| formula | case | functional | remark | result |
|---|---|---|---|---|
| N-vacancy center plus extra O in the near-interface region of the Si3N4/Si(001) structure | 0.1 Å from interface 1 on the Si side | TASK | one site in one model; the same calculation in HSE06 missed its lab check | Fermi energy relative to the Si VBM at which charge states +1 and 0 are equally stable 0.33 eV |
| Si vacancy near the interface of SiO2 on Si(001) under 1.5% biaxial compression | 2.1 Å into the Si from interface 1, at a site bonded to 4 Si | HISS | one site in one model; one charge is only metastable; the same calculation in HSE06 missed its lab check | Fermi energy relative to the Si VBM at which charge states -1 and -2 are equally stable 1.29 eV |
| near-interface Si vacancy in Si4O5N2/Si(001) | 5.0 Å into the Si from interface 2, at a site bonded to 4 Si | HISS | one site in one model; one charge is only metastable; the defect moves or rebonds away from this site; the carrier is trapped on other atoms nearby; the same calculation in HSE06 missed its lab check | Fermi energy relative to the Si VBM at which charge states -1 and -2 are equally stable 1.83 eV |
| interstitial H near the interface of HfO2/SiO2 on Si(110) | 1.7 Å into the amorphous HfO2 from interface 3, the second interface of SiO2 with HfO2, bonded to 1 O at charge +1, bonded to 2 Hf at charge -1 | TASK | one site in one model; one charge is only metastable; the same calculation in HSE06 missed its lab check | Fermi energy relative to the Si VBM at which charge states +1 and 0 are equally stable 3.28 eV; Fermi energy relative to the Si VBM at which charge states +1 and -1 are equally stable 1.08 eV; Fermi energy relative to the Si VBM at which charge states 0 and -1 are equally stable -1.11 eV |